| formula | symmetry | case | theory | remark | result |
|---|---|---|---|---|---|
| cubic Au3In4 | I-43d, No. 220 | - | DFT-PBEsol | doubtful | electronic density of states near the Fermi level (within about 0.4 eV) 0.295 states/eV per atom |
| Sn5Se6 | C2/m | - | DFT-HSE06 | - | electronic density of states near the Fermi level (within about 0.4 eV) 0.340 states/eV per atom; polycrystalline shear modulus in the Voigt-Reuss-Hill approximation 18.57 GPa; Young's modulus (Voigt–Reuss–Hill average) 47.27 GPa; Poisson's ratio (Voigt–Reuss–Hill average) 0.273 |
| hexagonal TiMo3Te8 | P-6m2, No. 187 | neutral vacancy on the Te sublattice (site 1 of 4), 36-atom cell | mBEEF | - | electronic density of states near the Fermi level (within about 0.4 eV) 0.322 states/eV per atom |
| HfZr2S2Te4 | Cm | - | LAK | - | electronic density of states near the Fermi level (within about 0.4 eV) 0.196 states/eV per atom |
| A15 Ta3Au | Pm-3n | - | DFT-HSE06 | doubtful: the average over energy may be far from the value at the Fermi level itself, and can even change the other way | electronic density of states near the Fermi level (within about 0.4 eV) 0.893 states/eV per atom |
| monoclinic Cu5Si | Cm, No. 8 | - | DFT-r2SCAN | - | electronic density of states near the Fermi level (within about 0.4 eV) 0.287 states/eV per atom |
| cubic Ba2HfMoO6 | Fm-3m, No. 225 | - | mBEEF | - | electronic density of states near the Fermi level (within about 0.4 eV) 0.281 states/eV per atom; spin polarization around the Fermi energy 99.79 %; maximum atom-resolved spin moment 1.658 Bohr magnetons |
| ZrTiSi4 | Pmma | - | DFT (LDA) | - | electronic density of states near the Fermi level (within about 0.4 eV) 0.297 states/eV per atom |
| monoclinic TiHf2NbC4 | P2/m, No. 10 | neutral vacancy on the C sublattice (next to 3 Hf, 2 Nb and 1 Ti), 32-atom cell | DFT-r2SCAN | - | electronic density of states near the Fermi level (within about 0.4 eV) 0.221 states/eV per atom |
| monoclinic La5P4Sb | C2/m, No. 12 | - | DFT-PBEsol | - | electronic density of states near the Fermi level (within about 0.4 eV) 0.230 states/eV per atom |
| hexagonal TiFe6Sn6 | P6/mmm, No. 191 | neutral vacancy on the Sn sublattice (site 1 of 3), 39-atom cell | DFT-r2SCAN | not the ground state | electronic density of states near the Fermi level (within about 0.4 eV) 0.528 states/eV per atom; spin polarization around the Fermi energy -22.73 %; total spin magnetic moment of the cell 47.03 Bohr magnetons; maximum atom-resolved spin moment 2.740 Bohr magnetons |
| tetragonal AuSn5Sb4 | I4/mmm, No. 139 | - | DFT-PBEsol | - | electronic density of states near the Fermi level (within about 0.4 eV) 0.494 states/eV per atom |